Compound	Symmetry	System	Theory	Remark	Total magnetic moment per atom [Bohr magnetons per atom]	lab value
AlCoRuNi	Pmmm	-	r2SCAN	-	0.78	-
Er3InO	Pm-3m	-	LDA (VWN)	-	1.42	-
Mg2NiO3	Immm	-0.5% uniaxial strain along [100]	HSE06	-	0.00	-
WRe2S5Te	P3m1	-	HSE06+D3(BJ)	doubtful	0.10	-
CoPt8	I4/mmm	+1.5% biaxial strain in the (001) plane	HSE06	-	0.55	-
TaFe2Rh	I4/mmm	-	r2SCAN	-	1.22	-
CeTaSbO	P4/nmm	-	r2SCAN	doubtful: the cell isn't fully relaxed	0.18	-
TaVIr2O8	Immm	+1% biaxial strain in the (001) plane	N12	-	0.00	-
MgVO3	Cmcm	+1.6% biaxial strain in the (100) plane, other dimensions held	r2SCAN	-	0.20	-
Ti3Rh2Pd	P4/mmm	-	r2SCAN	-	0.28	-
LaMnSi	P4/nmm	-	PBEsol+SOC	-	0.59	saturation moment per atom = 0.08 μB (PbFCl type)
TaTiCN	P-6m2	-	PBEsol	-	0.04	-
CrMn2Ni	P4/mmm	+1.5% uniaxial strain along [100]	r2SCAN	doubtful	1.35	-
SmOBr	P4/nmm	-	PBEsol	-	1.67	-
NiC2N2SeS	Cm	-	HSE06	-	0.29	-
Ca2FeWO6	Fm-3m	-	v2-sregTM	doubtful: the run may have ended in a false, metastable or unconverged electronic or spin state	0.18	-